Simulation summary

* Rb$_6$AlSb$_3$ (P2$_1$/m, #11): r2SCAN+rVV10 formation enthalpy -0.57 eV per atom
* Y$_2$Pd$_3$PtAl$_2$ (P3m1, #156): r2SCAN meta-GGA Bader volume averaged over Y sites 14.9 Å3, Bader volume averaged over Pd sites 24.2 Å3, Bader volume averaged over Pt sites 28.4 Å3, Bader volume averaged over Al sites 9.4 Å3